* Li₂CuVS₃Se (Cm): DFT (r2SCAN) (remark: doubtful) hole mass (harmonic mean over directions) 1.597 m_e
* Li₂RbPSeS₃ (Cm): TASK hole mass (harmonic mean over directions) 1.730 m_e
* AsSeCl (C2/m): r²SCAN+D3(BJ) hole mass (harmonic mean over directions) 0.756 m_e, shear modulus (Hill average) 10.23 GPa, Young's modulus (Hill average) 26.95 GPa, Poisson's ratio (Hill average) 0.318
* MgAs2 (I4122): DFT (r2SCAN) hole mass (harmonic mean over directions) 0.325 m_e
* Ta₅NbN₁₀ (Amm2): hybrid DFT (HSE06) (remark: doubtful) hole mass (harmonic mean over directions) 0.542 m_e
* RbKCa₂P₂ (P4mm): DFT (PBEsol) hole mass (harmonic mean over directions) 0.918 m_e, shear modulus (Hill average) 11.38 GPa, Young's modulus (Hill average) 29.72 GPa, elastic constant C11 52.38 GPa, elastic constant C12 4.88 GPa
* CsTl₂BiF₆ (R3): r²SCAN+rVV10 hole mass (harmonic mean over directions) 2.239 m_e
* Ca₄PI₅ (C2/m): DFT (PBEsol) hole mass (harmonic mean over directions) 0.755 m_e, shear modulus (Hill average) 13.38 GPa, Young's modulus (Hill average) 32.99 GPa, Poisson's ratio (Hill average) 0.233, longitudinal speed of sound in a polycrystal 3.105 km/s
* Bi₄TeSO₁₂ (C222): PBEsol+D3 (remark: doubtful) hole mass (harmonic mean over directions) 1.698 m_e
* Cu₂MgI₄ (I4̄2m): DFT (r2SCAN) hole mass (harmonic mean over directions) 0.875 m_e, highest zone-centre vibration of the computed cell 269.4 cm⁻¹
* ScGa₄N₅ (I4̄m2): DFT (PBEsol) hole mass (harmonic mean over directions) 0.732 m_e, shear modulus (Hill average) 74.48 GPa, Young's modulus (Hill average) 195.9 GPa, elastic constant C11 327.7 GPa, elastic constant C12 60.87 GPa
* Cd5MgSe3Te3 (P3m1): DFT (r2SCAN) hole mass (harmonic mean over directions) 0.305 m_e
* LaMnNbO₆ (P312): r²SCAN+rVV10 hole mass (harmonic mean over directions) 1.924 m_e, largest spin moment on one atom 2.632 μB
* GeHfO₄ (Cmmm): DFT (r2SCAN) hole mass (harmonic mean over directions) 1.722 m_e
* ZnTaNO2 (I4/mcm): mBEEF hole mass (harmonic mean over directions) 0.383 m_e
* MgHg₂Zn₂Te₅ (Imm2): DFT (r2SCAN) hole mass (harmonic mean over directions) 0.200 m_e
* Cu₂CdSiSSe₃ (Cm): DFT (PBEsol) hole mass (harmonic mean over directions) 0.259 m_e, shear modulus (Hill average) 26.75 GPa, Young's modulus (Hill average) 71.55 GPa, highest zone-centre vibration of the computed cell 454.5 cm⁻¹, Poisson's ratio (Hill average) 0.338, longitudinal speed of sound in a polycrystal 4.539 km/s
* Sr2In2Al2Te5Se3 (P1): DFT (r2SCAN) hole mass (harmonic mean over directions) 0.699 m_e, highest zone-centre vibration of the computed cell 355.9 cm⁻¹, energy of mixing from SrInAlTe4 and SrInAlSe4 in the P4/nbm structure 16.67 meV/atom
* SrCaNBr (P2/m): DFT-LDA hole mass (harmonic mean over directions) 1.865 m_e, shear modulus (Hill average) 36.81 GPa, Young's modulus (Hill average) 92.00 GPa, highest zone-centre vibration of the computed cell 447.3 cm⁻¹, energy of mixing from Sr2NBr and Ca2NBr in the R-3m structure 28.32 meV/atom, Poisson's ratio (Hill average) 0.250
* Sr₃PBr₃ (Pm3̄m): DFT (r2SCAN) hole mass (harmonic mean over directions) 0.450 m_e
* InGaSSe (C2/m): SCAN+rVV10 hole mass (harmonic mean over directions) 0.420 m_e
* LiCa₂PO (P4/mmm): TASK hole mass (harmonic mean over directions) 0.279 m_e
* Zn2HgSeTe2 (Cm): r²SCAN+rVV10 hole mass (harmonic mean over directions) 0.159 m_e
* TiSi₂C₃ (P3m1): r²SCAN+D3(BJ)-ATM hole mass (harmonic mean over directions) 0.788 m_e
* Rb₂SrSe₂O₈ (R3̄m): MS1 (remark: doubtful) hole mass (harmonic mean over directions) 6.518 m_e
* Li₄CdN₂ (R3̄m): DFT (r2SCAN) hole mass (harmonic mean over directions) 1.173 m_e
* Mg₂Zn₃Se₄Te (R3m): r²SCAN+rVV10 hole mass (harmonic mean over directions) 0.461 m_e
* Ca4MgS5 (Immm): DFT-LDA hole mass (harmonic mean over directions) 0.466 m_e
* CsRbIBr (Imm2): vdW-DF-cx hole mass (harmonic mean over directions) 1.259 m_e, shear modulus (Hill average) 5.00 GPa, Young's modulus (Hill average) 13.26 GPa, highest zone-centre vibration of the computed cell 94.02 cm⁻¹, energy of mixing from CsRbBr2 and CsRbI2 in the P-6m2 structure 8.760 meV/atom, Poisson's ratio (Hill average) 0.326
* Cu2Al2S2TeSe (P1): DFT (PBEsol) hole mass (harmonic mean over directions) 0.376 m_e, shear modulus (Hill average) 31.19 GPa, Young's modulus (Hill average) 82.29 GPa, highest zone-centre vibration of the computed cell 415.8 cm⁻¹, energy of mixing from CuAlSTe and CuAlSSe in the Cc structure 8.452 meV/atom, Poisson's ratio (Hill average) 0.319
* Cs₂TiBr₅I (I4mm): optPBE-vdW hole mass (harmonic mean over directions) 0.914 m_e
* Mg6HgSe3Te4 (R3m): DFT-LDA hole mass (harmonic mean over directions) 0.240 m_e